Simulation summary

When the elementary step AlH(CH3)F* + * → AlH(CH3)* + F* on RuAl(100) with Al termination is calculated with harmonic transition-state theory on r²SCAN+rVV10//rev-vdW-DF2 (remark: the same calculation in rev-vdW-DF2 missed its lab check on barriers), the log10(kf/s⁻¹) at 200 °C is 0.1, the log10(kf/s⁻¹) at 300 °C is 2.4, the log10(kf/s⁻¹) at 400 °C is 4.0, the 300 °C reverse rate constant per site at unit coverages, log10(k/s⁻¹) is 10.0 and the log10 of the reaction probability per incident gas molecule at 300 °C is 0.0.
We ran RPBE//rev-vdW-DF2 on the reaction CH3C(CH)CHC(CH2)CH2* + O* → CH3C(C)CHC(CH2)CH2* + OH* on the Ru(10-15) surface (remark: not checked against measurements) and found that its ΔE of reaction with adsorbates at infinite separation is -0.10 eV.
We ran r²SCAN+rVV10 on bis(acetylacetonato)dicarbonylruthenium adsorbed on a full inhibitor layer of (dimethylamino)trimethylsilane (bound by SiMe3(NMe2) + H* → SiC3H9* + C2H7N; 2.8 per nm²) on amorphous SiO2 surface with an OH density of 4.1 nm⁻² (cell footprint 1.45 nm²) (remark: not checked against measurements; one patch of a glass that a learned potential made; the slab has a lower form) and found that its molecular adsorption energy (negative if bound) is -0.81 eV.
When an Al-on-Y substitution in C-type O3Y2 (at the 8a Wyckoff position with 6 O nearest neighbours, average distance 2.28 Å) is calculated with DFT (r2SCAN), the r_min(Al–O), charge state q = +3 is 1.77 Å, the magnitude of the Al displacement from its lattice site for defect charge +3 is 0.63 Å, the r_min(Al–O), charge state q = +1 is 1.93 Å, the magnitude of the Al displacement from its lattice site for defect charge +1 is 0.14 Å, the r_min(Al–O), charge state q = 0 is 2.03 Å and the magnitude of the Al displacement from its lattice site for defect charge 0 is 0.01 Å.
We ran RPBE on the Ag–vacancy pair in alpha-Ti in P63/mmc, no. 194 (in the most stable geometry along its diffusion pathway) and found that its local moment of the impurity atom is 0.0 μ_B and its total magnetization change on defect formation is 0.0 μ_B.
When a neutral Tc atom interacting with a neutral La atom in vacuum (zero of energy at infinitely separated atoms, lowest electronic state obtained) is calculated with scalar-relativistic Hartree-Fock (remark: not checked against measurements), the interatomic potential energy U(r) at r = 0.35 Å is 8996.5 eV, the interatomic potential energy U(r) at r = 0.4 Å is 6211.7 eV, the interatomic potential energy U(r) at r = 0.45 Å is 4480.4 eV, the interatomic potential energy U(r) at r = 0.5 Å is 3317.8 eV, the interatomic potential energy U(r) at r = 0.6 Å is 1879.4 eV and the interatomic potential energy U(r) at r = 0.7 Å is 1087.6 eV.
When the gas-phase ion-pair formation e⁻ + RuO2H → Ru(O)H⁺ + O⁻ + e⁻ is calculated with ωB97M-V//ωB97X-D3(BJ) (remark: not checked against measurements; unsure, as CCSD(T) disagrees; a ground state's spin is unsure), the thermochemical threshold at 0 K is 12.43 eV.
We ran ωB97M-V//ωB97X-D3(BJ) on the gas-phase dissociative electron attachment e⁻ + HOCO → C(OH) + O⁻ (parent molecule: hydroxyformyl radical) (remark: not checked against measurements) and found that its thermochemical threshold at 0 K is 5.09 eV.
When the overall reaction MoO2Br2(g) + 3 CH3OH(g) → Mo(s) + 3 HCHO(g) + 2 HBr(g) + 2 H2O(g) is calculated with ωB97M-V with measured sublimation enthalpies (remark: this method missed its lab check), the enthalpy of reaction at 298 K is 1.89 eV.
We ran PBEsol on HSE06 geometries on an Al-on-Ga substitution neighboring a Zn vacancy in indium gallium zinc oxide InGaZnO4 in P2/m, no. 10 (Ga and Zn ordered in rows, charge -1, spin 1/2, about C1 symmetry, nucleus: Ga with 5 O at 1.87 to 2.15 Å, 1.9 Å from the atom with the most spin) (remark: this charge is never the stable one) and found that its e²qQ/h for ⁶⁹Ga is -8.00 MHz and its Voronoi atomic spin population ρ is -0.005 electrons.
We ran rev-vdW-DF2 on cleavage of a bond to Cl in SiCl2OCH(CH2N(CH3)2)(CH3)* forming SiClOCH(CH2N(CH3)2)(CH3)* and Cl* on δ-Ni2Si(100) with Ni termination (lattice constants b < a < c) and found that its silicon-chlorine distance in the activated complex (bond being broken) is 2.94 Å, its ν‡ (magnitude of the imaginary frequency, fixed slab) is 60 1/cm, its net QTAIM charge on the adsorbate in the transition state is -0.10 e and its zero-point energy contribution to the forward activation barrier is -0.01 eV.
We ran a collision-limit estimate on ωB97M(2)//PBE0-D3(BJ) on the gas-phase reaction Ta(OH)2 → Ta(OH) + OH (remark: not checked against measurements; a ground state's spin is unsure; spin-orbit coupling is treated only roughly) and found that its upper bound on log10(k∞/s⁻¹) at 200 °C is -45.3, its upper bound on log10(k∞/s⁻¹) at 300 °C is -34.4 and its upper bound on log10(k∞/s⁻¹) at 400 °C is -26.7.
We ran optB88-vdW//rev-vdW-DF2 on surface-bound CN on (001)-oriented, Mo/N-terminated beta-phase Mo2N (remark: the same calculation in rev-vdW-DF2 missed its lab check) and found that its formation energy E_f with respect to gaseous CH4, NH3 and H2 is 1.07 eV.
When an O atom (neighbours In at 2.09 Å (which has 5 O), In at 2.09 Å (6 O), In at 2.11 Å (5 O)) in amorphous In2O3 (defect-free, quenched sample 1, 1 eV broadening, energy scale calibrated to ZnO's measured peak) is calculated with LAK with a full core hole on r²SCAN geometries (remark: such values missed their lab check; a learned potential made the glass), the O K-edge absorption threshold (taken at a cross-section of 0.25 Mb) is 530.98 eV, the O K-edge XAS centroid (528–548 eV) is 538.20 eV, the X-ray absorption peak energy Ep (O K edge, 1st of 2 peaks) is 533.2 eV and the energy position of oxygen K-edge XANES peak 2 of 2 is 537.8 eV.
When Mg-doped polar orthorhombic ZrO2 (Pca2₁) with Mg on 3.12% of cation sites and charge-compensating vacancies on 1.56% of O sites (film orientation (111), -1% biaxial strain, single quasi-random Zr31MgO63 supercell, lowest unconstrained path located for switching 32 formula units) is calculated with HSE06 on r²SCAN+rVV10 geometries, the calculated bandgap energy (at the transition state) is 5.43 eV.
We ran r²SCAN+rVV10//rev-vdW-DF2 on the reaction CH3C(CH3)O* → CH3CCH3* + O* on Si-terminated C54-TiSi2(111) (remark: not checked against measurements) and found that its ΔE of reaction with adsorbates at infinite separation is -0.56 eV.